Relaxed structures from a DFT study of Be on Si's site at the Si core of the basal 30° Shockley partial in SiC (P63mc)

They can include metastable forms and reference structures, such as a clean host or a free molecule. Learned potentials proposed many of the starting structures, and made any amorphous part.

The defect in the perfect supercell (BeC448Si447, net moment 2 μB), relaxed in r2SCAN:
896
Lattice="18.6574 -20.1532 -1.5388 18.6574 20.1532 1.5388 0 0 12.3107" pbc="T T T"
Si 17.769 -17.64 0
C 17.769 -15.743 0
Si 15.992 -15.118 0
Si 21.323 -15.119 0
C 15.992 -13.229 0
C 21.323 -13.229 0
Si 14.215 -12.598 0
Si 19.546 -12.598 0
Si 24.877 -12.597 0
C 14.215 -10.703 0
C 19.546 -10.703 0
C 24.877 -10.702 0
Si 10.661 -10.079 0
Si 15.992 -10.079 0
Si 21.323 -10.079 0
Si 26.654 -10.078 0
C 10.66 -8.19 0
C 15.992 -8.19 0
C 21.323 -8.19 0
C 26.654 -8.19 0
Si 7.105 -7.558 0.001
Si 12.437 -7.559 0.001
Si 17.769 -7.559 0
Si 23.1 -7.559 0
Si 28.431 -7.559 -0.001
C 7.105 -5.664 0.001
C 12.437 -5.664 0.001
C 17.768 -5.664 0
C 23.1 -5.664 0
C 28.431 -5.664 -0.001
Si 5.324 -5.037 0.001
Si 10.659 -5.04 0
Si 15.991 -5.04 0
Si 21.323 -5.041 0
Si 26.654 -5.04 -0.001
Si 31.988 -5.04 -0.001
C 5.328 -3.15 0
C 10.659 -3.151 0.001
C 15.991 -3.152 0
C 21.323 -3.152 0
C 26.654 -3.152 -0.001
C 31.987 -3.151 -0.001
Si 3.525 -2.521 0.01
Si 8.881 -2.519 0.001
Si 14.214 -2.52 0.001
Si 19.546 -2.521 0
Si 24.877 -2.521 0
Si 30.21 -2.521 -0.001
C 3.557 -0.626 -0.003
C 8.884 -0.625 0.001
C 14.215 -0.626 0
C 19.546 -0.626 0
C 24.877 -0.626 0
C 30.208 -0.626 0
C 35.533 -0.628 -0.004
Si 5.331 -0.003 0
Si 10.661 -0.001 0.001
Si 15.992 -0.002 0
Si 21.323 -0.002 0
Si 26.654 -0.002 0
Si 31.986 -0.002 -0.001
C 18.657 -18.265 1.542
Si 20.435 -17.639 1.54
C 15.104 -15.741 1.539
C 20.435 -15.742 1.539
Si 18.657 -15.119 1.539
C 13.327 -13.228 1.539
C 18.657 -13.229 1.539
C 23.988 -13.228 1.539
Si 16.881 -12.598 1.539
Si 22.211 -12.598 1.539
C 11.549 -10.702 1.539
C 16.88 -10.703 1.539
C 22.211 -10.703 1.539
Si 13.326 -10.079 1.539
Si 18.657 -10.079 1.539
Si 23.988 -10.079 1.539
C 7.995 -8.19 1.539
C 13.326 -8.19 1.539
C 18.657 -8.19 1.539
C 23.988 -8.19 1.539
C 29.32 -8.189 1.538
Si 9.771 -7.559 1.539
Si 15.103 -7.559 1.539
Si 20.434 -7.559 1.539
Si 25.766 -7.559 1.538
C 9.771 -5.664 1.539
C 15.102 -5.664 1.539
C 20.434 -5.664 1.539
C 25.765 -5.664 1.538
C 31.097 -5.664 1.538
Si 7.992 -5.039 1.54
Si 13.325 -5.04 1.539
Si 18.657 -5.04 1.539
Si 23.988 -5.04 1.538
Si 29.321 -5.04 1.538
C 7.993 -3.151 1.54
C 13.325 -3.151 1.539
C 18.657 -3.152 1.539
C 23.988 -3.152 1.538
C 29.32 -3.151 1.538
Si 6.21 -2.52 1.54
Si 11.548 -2.52 1.54
Si 16.88 -2.521 1.539
Si 22.212 -2.521 1.539
Si 27.543 -2.521 1.538
Si 32.88 -2.521 1.537
C 6.218 -0.625 1.54
C 11.549 -0.625 1.54
C 16.88 -0.626 1.539
C 22.212 -0.626 1.539
C 27.543 -0.626 1.538
C 32.874 -0.626 1.538
C 0.887 -0.501 1.539
Si 2.683 -0.017 1.541
Si 7.995 -0.002 1.54
Si 13.326 -0.002 1.539
Si 18.657 -0.002 1.539
Si 23.988 -0.002 1.539
Si 29.32 -0.002 1.538
Si 34.654 -0.004 1.538
C 2.668 1.888 1.54
C 7.996 1.887 1.54
C 13.327 1.887 1.539
C 18.657 1.886 1.539
C 23.988 1.886 1.539
C 29.319 1.887 1.538
C 34.65 1.886 1.538
Si 4.447 2.517 1.54
Si 9.773 2.518 1.539
Si 15.104 2.518 1.539
Si 20.434 2.518 1.539
Si 25.765 2.518 1.539
Si 31.096 2.518 1.538
C 4.443 4.412 1.539
C 9.773 4.413 1.539
C 15.104 4.413 1.539
C 20.434 4.412 1.539
C 25.765 4.412 1.539
C 31.096 4.413 1.539
Si 7.996 5.037 1.539
Si 13.327 5.037 1.539
Si 18.657 5.037 1.539
Si 23.988 5.036 1.539
Si 29.319 5.036 1.539
C 7.996 6.925 1.539
C 13.327 6.925 1.539
C 18.657 6.925 1.539
C 23.988 6.925 1.539
C 29.319 6.925 1.539
Si 11.551 7.557 1.539
Si 16.881 7.557 1.539
Si 22.211 7.556 1.539
Si 27.541 7.556 1.539
C 11.551 9.451 1.539
C 16.881 9.451 1.539
C 22.211 9.451 1.539
C 27.541 9.451 1.539
Si 13.328 10.076 1.538
Si 18.658 10.077 1.539
Si 23.986 10.075 1.539
C 13.328 11.964 1.538
C 18.658 11.964 1.539
C 23.987 11.963 1.539
Si 15.106 12.597 1.538
Si 20.433 12.6 1.539
C 15.106 14.49 1.538
C 20.434 14.49 1.539
Si 18.661 15.143 1.542
C 18.665 17.011 1.533
Si 16.908 17.628 1.543
Si 17.767 -17.636 3.082
C 17.769 -15.74 3.078
Si 15.991 -15.117 3.078
Si 21.323 -15.118 3.078
C 15.992 -13.228 3.078
C 21.323 -13.229 3.078
Si 14.215 -12.597 3.078
Si 19.546 -12.598 3.078
Si 24.877 -12.597 3.078
C 14.215 -10.702 3.078
C 19.546 -10.703 3.078
C 24.877 -10.702 3.078
Si 10.661 -10.079 3.078
Si 15.992 -10.079 3.078
Si 21.323 -10.079 3.078
Si 26.654 -10.078 3.078
C 10.66 -8.19 3.078
C 15.992 -8.19 3.078
C 21.323 -8.19 3.078
C 26.654 -8.19 3.077
Si 7.105 -7.559 3.078
Si 12.437 -7.559 3.078
Si 17.769 -7.559 3.078
Si 23.1 -7.559 3.077
Si 28.431 -7.559 3.077
C 7.106 -5.664 3.079
C 12.437 -5.664 3.078
C 17.768 -5.664 3.078
C 23.1 -5.664 3.077
C 28.431 -5.664 3.077
Si 5.325 -5.036 3.079
Si 10.659 -5.04 3.078
Si 15.991 -5.04 3.078
Si 21.323 -5.041 3.077
Si 26.654 -5.04 3.077
Si 31.988 -5.04 3.076
C 5.331 -3.15 3.082
C 10.66 -3.151 3.078
C 15.991 -3.152 3.078
C 21.323 -3.152 3.078
C 26.654 -3.152 3.077
C 31.987 -3.151 3.076
Si 3.529 -2.522 3.071
Si 8.882 -2.52 3.079
Si 14.214 -2.52 3.078
Si 19.546 -2.521 3.078
Si 24.877 -2.521 3.077
Si 30.21 -2.52 3.076
C 3.558 -0.626 3.083
C 8.884 -0.625 3.079
C 14.215 -0.626 3.078
C 19.546 -0.626 3.078
C 24.877 -0.626 3.077
C 30.208 -0.626 3.077
C 35.534 -0.627 3.08
Si 5.331 -0.003 3.081
Si 10.661 -0.002 3.078
Si 15.992 -0.002 3.078
Si 21.323 -0.002 3.078
Si 26.654 -0.002 3.077
Si 31.987 -0.002 3.077
C 5.332 1.886 3.079
C 10.661 1.887 3.078
C 15.992 1.887 3.078
C 21.323 1.886 3.078
C 26.654 1.887 3.077
C 31.985 1.887 3.077
Si 7.108 2.518 3.079
Si 12.438 2.518 3.078
Si 17.769 2.518 3.078
Si 23.1 2.518 3.078
Si 28.431 2.518 3.077
Si 33.762 2.517 3.078
C 7.108 4.413 3.078
C 12.438 4.413 3.078
C 17.769 4.412 3.078
C 23.1 4.412 3.078
C 28.43 4.413 3.077
Si 5.331 5.036 3.079
Si 10.662 5.037 3.078
Si 15.992 5.037 3.078
Si 21.323 5.036 3.078
Si 26.653 5.036 3.078
Si 31.984 5.036 3.077
C 10.662 6.925 3.078
C 15.992 6.925 3.078
C 21.323 6.925 3.078
C 26.653 6.925 3.078
Si 8.885 7.557 3.078
Si 14.216 7.557 3.078
Si 19.546 7.557 3.078
Si 24.876 7.556 3.078
Si 30.207 7.556 3.078
C 8.885 9.451 3.078
C 14.216 9.452 3.077
C 19.546 9.45 3.078
C 24.876 9.451 3.078
Si 10.662 10.075 3.077
Si 15.994 10.077 3.077
Si 21.322 10.076 3.078
Si 26.652 10.075 3.078
C 15.994 11.965 3.077
C 21.321 11.963 3.078
Si 12.44 12.595 3.077
Si 17.772 12.603 3.077
Si 23.096 12.595 3.079
C 17.773 14.493 3.077
C 23.099 14.488 3.079
Si 15.999 15.117 3.076
Si 21.308 15.133 3.078
C 15.998 17.003 3.076
C 21.35 16.998 3.083
Be 19.491 17.454 3.066
C 18.657 -18.266 4.618
Si 20.434 -17.636 4.618
C 15.103 -15.74 4.617
C 20.434 -15.741 4.617
Si 18.658 -15.117 4.617
C 13.326 -13.228 4.616
C 18.657 -13.228 4.617
C 23.988 -13.228 4.617
Si 16.88 -12.597 4.617
Si 22.211 -12.597 4.617
C 11.549 -10.702 4.617
C 16.88 -10.702 4.617
C 22.211 -10.702 4.616
Si 13.326 -10.079 4.617
Si 18.657 -10.079 4.617
Si 23.988 -10.079 4.617
C 7.995 -8.19 4.617
C 13.326 -8.19 4.617
C 18.657 -8.19 4.617
C 23.988 -8.19 4.616
C 29.32 -8.189 4.616
Si 9.772 -7.559 4.617
Si 15.103 -7.559 4.617
Si 20.434 -7.559 4.617
Si 25.766 -7.559 4.616
C 9.771 -5.664 4.617
C 15.103 -5.664 4.617
C 20.434 -5.664 4.616
C 25.765 -5.664 4.616
C 31.097 -5.664 4.615
Si 7.993 -5.039 4.618
Si 13.325 -5.04 4.617
Si 18.657 -5.04 4.616
Si 23.988 -5.04 4.616
Si 29.321 -5.04 4.615
C 7.995 -3.151 4.618
C 13.326 -3.152 4.617
C 18.657 -3.152 4.617
C 23.988 -3.152 4.616
C 29.32 -3.151 4.615
Si 6.215 -2.519 4.62
Si 11.549 -2.52 4.617
Si 16.88 -2.521 4.617
Si 22.212 -2.521 4.616
Si 27.543 -2.52 4.615
Si 32.877 -2.52 4.613
C 0.889 -0.627 4.624
C 6.22 -0.625 4.619
C 11.549 -0.625 4.617
C 16.88 -0.626 4.617
C 22.211 -0.626 4.616
C 27.543 -0.626 4.616
C 32.872 -0.626 4.616
Si 2.664 -0.004 4.618
Si 7.996 -0.001 4.618
Si 13.326 -0.002 4.617
Si 18.657 -0.002 4.617
Si 23.988 -0.002 4.616
Si 29.32 -0.002 4.616
Si 34.65 -0.004 4.617
C 2.666 1.886 4.618
C 7.997 1.887 4.617
C 13.327 1.887 4.617
C 18.657 1.886 4.617
C 23.988 1.886 4.616
C 29.319 1.887 4.616
C 34.648 1.886 4.617
Si 4.442 2.517 4.618
Si 9.773 2.518 4.617
Si 15.104 2.518 4.617
Si 20.434 2.518 4.616
Si 25.765 2.518 4.616
Si 31.096 2.518 4.616
C 4.442 4.412 4.617
C 9.773 4.413 4.617
C 15.104 4.413 4.617
C 20.434 4.412 4.617
C 25.765 4.412 4.616
C 31.096 4.413 4.616
Si 7.996 5.037 4.617
Si 13.327 5.037 4.617
Si 18.657 5.037 4.616
Si 23.988 5.036 4.616
Si 29.319 5.036 4.616
C 7.996 6.925 4.617
C 13.327 6.925 4.616
C 18.658 6.925 4.617
C 23.988 6.925 4.617
C 29.318 6.925 4.617
Si 11.551 7.557 4.616
Si 16.881 7.557 4.616
Si 22.211 7.556 4.617
Si 27.541 7.556 4.617
C 11.551 9.451 4.616
C 16.881 9.451 4.616
C 22.211 9.45 4.617
C 27.541 9.451 4.617
Si 13.328 10.076 4.616
Si 18.658 10.077 4.616
Si 23.987 10.074 4.617
C 13.328 11.964 4.616
C 18.658 11.964 4.616
C 23.987 11.963 4.617
Si 15.106 12.597 4.615
Si 20.434 12.599 4.617
C 15.106 14.49 4.615
C 20.435 14.489 4.618
Si 18.663 15.14 4.609
C 18.666 17.008 4.628
Si 16.909 17.63 4.604
Si 18.653 20.136 4.634
Si 19.538 17.626 6.137
Si 17.769 -17.635 6.156
C 17.769 -15.74 6.155
Si 15.992 -15.117 6.155
Si 21.323 -15.117 6.156
C 15.992 -13.228 6.155
C 21.323 -13.228 6.156
Si 14.215 -12.597 6.155
Si 19.546 -12.597 6.155
Si 24.877 -12.597 6.155
C 14.215 -10.702 6.155
C 19.546 -10.702 6.155
C 24.877 -10.702 6.155
Si 10.661 -10.079 6.156
Si 15.992 -10.079 6.155
Si 21.323 -10.079 6.155
Si 26.654 -10.078 6.155
C 10.66 -8.19 6.156
C 15.992 -8.19 6.155
C 21.323 -8.19 6.155
C 26.654 -8.19 6.155
Si 7.106 -7.559 6.156
Si 12.437 -7.559 6.156
Si 17.769 -7.559 6.156
Si 23.1 -7.559 6.155
Si 28.431 -7.559 6.155
C 7.107 -5.664 6.156
C 12.437 -5.664 6.156
C 17.768 -5.664 6.155
C 23.1 -5.664 6.155
C 28.431 -5.664 6.154
Si 5.329 -5.039 6.156
Si 10.66 -5.04 6.156
Si 15.991 -5.04 6.155
Si 21.323 -5.041 6.155
Si 26.654 -5.04 6.155
Si 31.987 -5.04 6.153
C 5.331 -3.151 6.158
C 10.66 -3.151 6.156
C 15.991 -3.152 6.156
C 21.323 -3.152 6.155
C 26.654 -3.152 6.154
C 31.986 -3.151 6.153
Si 3.551 -2.521 6.156
Si 8.883 -2.52 6.157
Si 14.214 -2.52 6.156
Si 19.546 -2.521 6.155
Si 24.877 -2.521 6.155
Si 30.209 -2.52 6.153
C 3.554 -0.625 6.157
C 8.885 -0.625 6.157
C 14.215 -0.626 6.156
C 19.546 -0.626 6.155
C 24.877 -0.626 6.155
C 30.208 -0.626 6.155
C 35.538 -0.626 6.156
Si 0.002 -0.004 6.158
Si 5.33 -0.002 6.157
Si 10.661 -0.001 6.156
Si 15.992 -0.002 6.156
Si 21.323 -0.002 6.155
Si 26.654 -0.002 6.155
Si 31.985 -0.002 6.155
C 5.331 1.887 6.156
C 10.661 1.887 6.156
C 15.992 1.887 6.155
C 21.323 1.886 6.155
C 26.654 1.887 6.155
C 31.984 1.887 6.155
Si 7.107 2.518 6.156
Si 12.438 2.518 6.156
Si 17.769 2.518 6.155
Si 23.1 2.518 6.155
Si 28.43 2.518 6.155
Si 33.761 2.518 6.156
C 7.108 4.413 6.156
C 12.438 4.413 6.155
C 17.769 4.412 6.155
C 23.1 4.412 6.155
C 28.43 4.413 6.155
Si 5.331 5.036 6.156
Si 10.662 5.037 6.155
Si 15.992 5.037 6.155
Si 21.323 5.036 6.155
Si 26.653 5.036 6.155
Si 31.984 5.036 6.155
C 10.662 6.925 6.155
C 15.992 6.925 6.155
C 21.323 6.925 6.155
C 26.653 6.925 6.155
Si 8.885 7.557 6.155
Si 14.216 7.557 6.155
Si 19.546 7.557 6.155
Si 24.876 7.556 6.155
Si 30.207 7.556 6.155
C 8.885 9.451 6.155
C 14.216 9.451 6.155
C 19.546 9.451 6.155
C 24.876 9.451 6.156
Si 10.662 10.075 6.155
Si 15.993 10.076 6.155
Si 21.322 10.075 6.155
Si 26.652 10.075 6.156
C 15.993 11.964 6.154
C 21.323 11.963 6.156
Si 12.44 12.595 6.154
Si 17.772 12.598 6.154
Si 23.098 12.595 6.157
C 17.771 14.489 6.155
C 23.099 14.489 6.157
Si 15.998 15.117 6.152
Si 21.32 15.116 6.154
C 15.996 17.003 6.153
C 21.324 17.002 6.161
C 18.657 -18.266 7.693
Si 20.434 -17.636 7.694
C 15.103 -15.74 7.694
C 20.434 -15.741 7.694
Si 18.658 -15.117 7.694
C 13.326 -13.228 7.694
C 18.657 -13.228 7.694
C 23.988 -13.228 7.694
Si 16.88 -12.597 7.694
Si 22.211 -12.597 7.694
C 11.549 -10.702 7.694
C 16.88 -10.702 7.694
C 22.211 -10.703 7.694
Si 13.326 -10.079 7.694
Si 18.657 -10.079 7.694
Si 23.988 -10.079 7.694
C 7.995 -8.19 7.695
C 13.326 -8.19 7.695
C 18.657 -8.19 7.694
C 23.988 -8.19 7.694
C 29.32 -8.189 7.694
Si 9.772 -7.559 7.695
Si 15.103 -7.559 7.694
Si 20.434 -7.559 7.694
Si 25.766 -7.559 7.694
C 9.772 -5.664 7.695
C 15.103 -5.664 7.694
C 20.434 -5.664 7.694
C 25.765 -5.664 7.694
C 31.097 -5.664 7.693
Si 7.994 -5.04 7.695
Si 13.325 -5.04 7.695
Si 18.657 -5.04 7.694
Si 23.988 -5.04 7.694
Si 29.32 -5.04 7.693
C 7.995 -3.151 7.695
C 13.326 -3.152 7.695
C 18.657 -3.152 7.694
C 23.988 -3.152 7.694
C 29.32 -3.151 7.693
Si 6.217 -2.52 7.696
Si 11.549 -2.52 7.695
Si 16.88 -2.521 7.694
Si 22.212 -2.521 7.694
Si 27.543 -2.521 7.693
Si 32.875 -2.521 7.693
C 0.89 -0.625 7.694
C 6.219 -0.625 7.695
C 11.55 -0.626 7.695
C 16.88 -0.626 7.694
C 22.212 -0.626 7.694
C 27.542 -0.626 7.694
C 32.873 -0.625 7.693
Si 2.665 -0.002 7.695
Si 7.995 -0.001 7.695
Si 13.327 -0.002 7.695
Si 18.657 -0.002 7.694
Si 23.988 -0.002 7.694
Si 29.319 -0.002 7.694
Si 34.651 -0.003 7.694
C 2.666 1.887 7.695
C 7.996 1.887 7.695
C 13.327 1.887 7.694
C 18.657 1.886 7.694
C 23.988 1.886 7.694
C 29.319 1.887 7.694
C 34.649 1.887 7.694
Si 4.442 2.518 7.695
Si 9.773 2.518 7.695
Si 15.104 2.518 7.694
Si 20.434 2.518 7.694
Si 25.765 2.518 7.694
Si 31.096 2.518 7.694
C 4.442 4.413 7.695
C 9.773 4.413 7.694
C 15.104 4.413 7.694
C 20.434 4.412 7.694
C 25.765 4.412 7.694
C 31.095 4.413 7.694
Si 7.996 5.037 7.694
Si 13.327 5.037 7.694
Si 18.658 5.037 7.694
Si 23.988 5.036 7.694
Si 29.319 5.036 7.694
C 7.996 6.925 7.694
C 13.327 6.925 7.694
C 18.657 6.925 7.694
C 23.988 6.925 7.694
C 29.318 6.925 7.694
Si 11.55 7.557 7.694
Si 16.881 7.557 7.694
Si 22.211 7.556 7.694
Si 27.541 7.556 7.694
C 11.551 9.451 7.694
C 16.881 9.451 7.694
C 22.211 9.451 7.694
C 27.541 9.451 7.694
Si 13.328 10.075 7.694
Si 18.658 10.076 7.694
Si 23.987 10.075 7.695
C 13.328 11.964 7.693
C 18.658 11.963 7.694
C 23.988 11.963 7.695
Si 15.106 12.596 7.693
Si 20.434 12.596 7.695
C 15.105 14.49 7.692
C 20.435 14.489 7.695
Si 18.658 15.118 7.692
C 18.662 17.004 7.699
Si 16.885 17.631 7.691
Si 17.767 -17.637 9.229
C 17.769 -15.741 9.233
Si 15.991 -15.117 9.233
Si 21.323 -15.118 9.233
C 15.992 -13.228 9.233
C 21.323 -13.229 9.233
Si 14.215 -12.597 9.233
Si 19.546 -12.598 9.233
Si 24.877 -12.597 9.233
C 14.215 -10.702 9.233
C 19.546 -10.703 9.233
C 24.877 -10.702 9.233
Si 10.661 -10.079 9.233
Si 15.992 -10.079 9.233
Si 21.323 -10.079 9.233
Si 26.654 -10.078 9.233
C 10.66 -8.19 9.234
C 15.992 -8.19 9.233
C 21.323 -8.19 9.233
C 26.654 -8.19 9.233
Si 7.106 -7.559 9.234
Si 12.437 -7.559 9.233
Si 17.769 -7.559 9.233
Si 23.1 -7.559 9.233
Si 28.431 -7.559 9.232
C 7.106 -5.664 9.234
C 12.437 -5.664 9.234
C 17.768 -5.664 9.233
C 23.1 -5.664 9.233
C 28.431 -5.664 9.232
Si 5.328 -5.039 9.234
Si 10.659 -5.04 9.233
Si 15.991 -5.04 9.233
Si 21.323 -5.041 9.233
Si 26.654 -5.04 9.232
Si 31.987 -5.039 9.232
C 5.329 -3.151 9.234
C 10.66 -3.151 9.234
C 15.991 -3.152 9.233
C 21.323 -3.152 9.233
C 26.654 -3.152 9.232
C 31.985 -3.151 9.232
Si 3.549 -2.521 9.235
Si 8.882 -2.519 9.233
Si 14.214 -2.52 9.234
Si 19.546 -2.521 9.233
Si 24.877 -2.521 9.232
Si 30.209 -2.52 9.232
C 3.554 -0.625 9.233
C 8.884 -0.625 9.234
C 14.215 -0.626 9.233
C 19.546 -0.626 9.233
C 24.877 -0.626 9.233
C 30.207 -0.626 9.232
C 35.538 -0.626 9.231
Si 0.001 -0.004 9.231
Si 5.329 -0.001 9.234
Si 10.661 -0.001 9.234
Si 15.992 -0.002 9.233
Si 21.323 -0.002 9.233
Si 26.654 -0.002 9.233
Si 31.985 -0.002 9.232
C 5.331 1.887 9.233
C 10.661 1.887 9.233
C 15.992 1.887 9.233
C 21.323 1.886 9.233
C 26.654 1.887 9.233
C 31.984 1.887 9.232
Si 7.107 2.518 9.233
Si 12.438 2.518 9.233
Si 17.769 2.518 9.233
Si 23.1 2.518 9.233
Si 28.431 2.518 9.233
Si 33.761 2.517 9.232
C 7.108 4.413 9.233
C 12.438 4.413 9.233
C 17.769 4.412 9.233
C 23.1 4.412 9.233
C 28.43 4.413 9.233
Si 5.331 5.036 9.233
Si 10.662 5.037 9.233
Si 15.992 5.037 9.233
Si 21.323 5.036 9.233
Si 26.653 5.036 9.233
Si 31.984 5.036 9.233
C 10.662 6.925 9.233
C 15.992 6.925 9.233
C 21.323 6.925 9.233
C 26.653 6.925 9.233
Si 8.885 7.557 9.233
Si 14.216 7.557 9.233
Si 19.546 7.557 9.233
Si 24.876 7.556 9.233
Si 30.207 7.556 9.233
C 8.885 9.451 9.233
C 14.216 9.451 9.233
C 19.546 9.451 9.233
C 24.876 9.451 9.233
Si 10.662 10.075 9.233
Si 15.993 10.076 9.233
Si 21.323 10.075 9.233
Si 26.653 10.075 9.233
C 15.993 11.963 9.232
C 21.323 11.963 9.233
Si 12.44 12.595 9.232
Si 17.77 12.596 9.233
Si 23.099 12.595 9.234
C 17.77 14.489 9.232
C 23.099 14.489 9.234
Si 15.995 15.114 9.232
Si 21.321 15.114 9.234
C 15.993 17.002 9.231
C 21.324 17.002 9.234
Si 19.545 17.631 9.233
C 18.657 -18.265 10.77
Si 20.435 -17.64 10.772
C 15.103 -15.741 10.772
C 20.434 -15.743 10.772
Si 18.657 -15.119 10.772
C 13.327 -13.228 10.772
C 18.657 -13.229 10.772
C 23.988 -13.228 10.772
Si 16.881 -12.598 10.772
Si 22.211 -12.598 10.772
C 11.549 -10.702 10.772
C 16.88 -10.703 10.772
C 22.211 -10.703 10.772
Si 13.326 -10.079 10.772
Si 18.657 -10.079 10.772
Si 23.988 -10.079 10.772
C 7.995 -8.19 10.773
C 13.326 -8.19 10.772
C 18.657 -8.19 10.772
C 23.988 -8.19 10.772
C 29.32 -8.189 10.771
Si 9.771 -7.559 10.773
Si 15.103 -7.559 10.772
Si 20.434 -7.559 10.772
Si 25.766 -7.559 10.771
C 9.771 -5.664 10.773
C 15.102 -5.664 10.772
C 20.434 -5.664 10.772
C 25.765 -5.664 10.771
C 31.097 -5.664 10.771
Si 7.993 -5.039 10.772
Si 13.325 -5.04 10.772
Si 18.657 -5.04 10.772
Si 23.989 -5.04 10.771
Si 29.321 -5.04 10.771
C 7.994 -3.151 10.773
C 13.325 -3.152 10.773
C 18.657 -3.152 10.772
C 23.988 -3.152 10.771
C 29.32 -3.151 10.771
Si 6.213 -2.519 10.771
Si 11.549 -2.52 10.773
Si 16.88 -2.521 10.772
Si 22.212 -2.521 10.772
Si 27.543 -2.52 10.771
Si 32.877 -2.521 10.771
C 0.888 -0.628 10.764
C 6.22 -0.625 10.771
C 11.549 -0.625 10.773
C 16.88 -0.626 10.772
C 22.212 -0.626 10.772
C 27.543 -0.626 10.771
C 32.872 -0.626 10.77
Si 2.663 -0.004 10.772
Si 7.996 -0.001 10.773
Si 13.326 -0.002 10.772
Si 18.658 -0.002 10.772
Si 23.988 -0.002 10.772
Si 29.32 -0.002 10.771
Si 34.65 -0.004 10.77
C 2.665 1.886 10.772
C 7.996 1.887 10.772
C 13.327 1.887 10.772
C 18.657 1.886 10.772
C 23.988 1.886 10.772
C 29.319 1.887 10.771
C 34.648 1.886 10.77
Si 4.442 2.517 10.772
Si 9.773 2.518 10.772
Si 15.104 2.518 10.772
Si 20.434 2.518 10.772
Si 25.765 2.518 10.772
Si 31.096 2.518 10.771
C 4.442 4.412 10.772
C 9.773 4.413 10.772
C 15.104 4.413 10.772
C 20.434 4.412 10.772
C 25.765 4.412 10.772
C 31.096 4.413 10.772
Si 7.996 5.037 10.772
Si 13.327 5.037 10.772
Si 18.657 5.037 10.772
Si 23.988 5.036 10.772
Si 29.319 5.036 10.772
C 7.996 6.925 10.772
C 13.327 6.925 10.772
C 18.657 6.925 10.772
C 23.988 6.925 10.772
C 29.318 6.925 10.772
Si 11.55 7.557 10.772
Si 16.881 7.557 10.772
Si 22.211 7.556 10.772
Si 27.541 7.556 10.772
C 11.551 9.451 10.772
C 16.881 9.451 10.772
C 22.211 9.451 10.772
C 27.541 9.451 10.772
Si 13.328 10.075 10.771
Si 18.658 10.076 10.772
Si 23.987 10.075 10.772
C 13.328 11.964 10.771
C 18.658 11.963 10.772
C 23.987 11.963 10.772
Si 15.106 12.596 10.772
Si 20.434 12.596 10.772
C 15.105 14.49 10.771
C 20.434 14.489 10.772
Si 18.657 15.117 10.773
C 18.66 17.004 10.768
Si 16.884 17.631 10.772
C 5.332 1.886 12.311
C 10.661 1.887 12.311
C 15.992 1.887 12.311
C 21.323 1.886 12.311
C 26.654 1.887 12.31
C 31.984 1.887 12.31
Si 7.108 2.518 12.311
Si 12.438 2.518 12.311
Si 17.769 2.518 12.311
Si 23.1 2.518 12.311
Si 28.431 2.518 12.31
Si 33.762 2.517 12.31
C 7.108 4.413 12.311
C 12.438 4.413 12.311
C 17.769 4.412 12.311
C 23.1 4.412 12.311
C 28.43 4.413 12.31
Si 5.331 5.036 12.31
Si 10.662 5.037 12.311
Si 15.992 5.037 12.311
Si 21.323 5.037 12.311
Si 26.653 5.036 12.311
Si 31.984 5.036 12.31
C 10.662 6.925 12.311
C 15.992 6.925 12.311
C 21.323 6.925 12.311
C 26.653 6.925 12.311
Si 8.885 7.557 12.311
Si 14.216 7.557 12.31
Si 19.546 7.557 12.311
Si 24.876 7.556 12.311
Si 30.207 7.556 12.311
C 8.885 9.451 12.311
C 14.216 9.451 12.31
C 19.546 9.451 12.311
C 24.876 9.451 12.311
Si 10.662 10.075 12.31
Si 15.993 10.076 12.31
Si 21.322 10.076 12.311
Si 26.652 10.075 12.311
C 15.993 11.964 12.31
C 21.322 11.964 12.311
Si 12.44 12.595 12.31
Si 17.771 12.599 12.311
Si 23.098 12.595 12.311
C 17.771 14.489 12.31
C 23.099 14.489 12.311
Si 15.997 15.117 12.31
Si 21.319 15.116 12.313
C 15.993 17.004 12.31
C 21.321 17.002 12.309
Si 19.534 17.625 12.329
Si 18.651 20.135 13.833
